Within hybrid DFT (HSE06), iridium at an interstitial site (Ir_{i}) in m-hafnium oxide (charge +2, spin 1/2, about Ci symmetry, nucleus: Ir with 4 O at 2.01 to 2.03 Å and 2 Hf at 2.58 Å, part of the defect and with the most spin) is found to have a net spin within the atom's Voronoi cell of 0.779 electrons, a s-orbital spin population in the atom's PAW sphere of 0.267 electrons, an integrated p spin density inside the atomic PAW sphere of 0.003 electrons and a d-orbital spin population in the atom's PAW sphere of 0.694 electrons.